* gas-phase reaction In(OSiMe3)3 → In(OSiMe3)2 + OSiMe3: r²SCAN-D4//PBE0-D3(BJ) (remark: not checked against measurements) bond dissociation enthalpy at 298 K 343.3 kJ/mol
* gas-phase reaction Ni(acac)2 → Ni(acac) + acac, acac: acetylacetonato: PBE0-D3(BJ) (remark: not checked against measurements; a ground state's spin is unsure) bond dissociation enthalpy at 298 K 360.3 kJ/mol, reaction entropy ΔS_r (298 K, 1 bar) 229 J/(mol K)
* gas-phase reaction CuCp(SMe2) → CuCp + Me2S: r²SCAN-D4//PBE0-D3(BJ) (remark: this method missed its lab check) bond dissociation enthalpy at 298 K 193.3 kJ/mol
* gas-phase reaction GaMe(NMe2)2 → GaMe(NMe2) + NMe2: ωB97M-V//PBE0-D3(BJ) (remark: not checked against measurements) bond dissociation enthalpy at 298 K 311.8 kJ/mol, Gibbs free energy change of the reaction at 298 K and 1 bar 257 kJ/mol, Gibbs free energy change of the reaction at 500 K and 1 bar 219 kJ/mol, Gibbs free energy change of the reaction at 700 K and 1 bar 181 kJ/mol
* gas-phase reaction TaO(NMe2)3 → TaO(NMe2)2 + NMe2: PBE0-D3(BJ) (remark: not checked against measurements) bond dissociation enthalpy at 298 K 367.5 kJ/mol, reaction entropy ΔS_r (298 K, 1 bar) 196 J/(mol K)
* gas-phase reaction SnH2Me2 → SnHMe2 + H: r²SCAN-D4//PBE0-D3(BJ) bond dissociation enthalpy at 298 K 307.9 kJ/mol
* the gas-phase reaction W(NtBu)2(NMe2)2 → W(NtBu)2(NMe2) + NMe2: PBE0-D3(BJ) (remark: not checked against measurements) bond dissociation enthalpy at 298 K 344.0 kJ/mol, reaction entropy ΔS_r (298 K, 1 bar) 198 J/(mol K)
* the gas-phase reaction MoO2(OEt)2 → MoO2(OEt) + OEt: CCSD(T)//PBE0-D3(BJ) (remark: not checked against measurements) bond dissociation enthalpy at 298 K 407.7 kJ/mol
* gas-phase reaction Ti(MeCp)Et3 → Ti(MeCp)Et2 + Et: ωB97M-V//PBE0-D3(BJ) bond dissociation enthalpy at 298 K 203.1 kJ/mol, Gibbs free energy change of the reaction at 298 K and 1 bar 149 kJ/mol, Gibbs free energy change of the reaction at 500 K and 1 bar 111 kJ/mol, Gibbs free energy change of the reaction at 700 K and 1 bar 74 kJ/mol
* gas-phase reaction Zn(acac)2(OH2) → Zn(acac)2 + H2O, acac: acetylacetonato: ωB97M(2)//PBE0-D3(BJ) (remark: not checked against measurements; a ligand is only loosely held) bond dissociation enthalpy at 298 K 22.1 kJ/mol
* the gas-phase reaction As(tBu)Cl2 → AsCl2 + tBu: CCSD(T)//PBE0-D3(BJ) bond dissociation enthalpy at 298 K 251.4 kJ/mol
* the gas-phase reaction ZrI2 → ZrI + I: ωB97M(2)//PBE0-D3(BJ) (remark: not checked against measurements; a ground state's spin is unsure; spin-orbit coupling is treated only roughly) bond dissociation enthalpy at 298 K 386.0 kJ/mol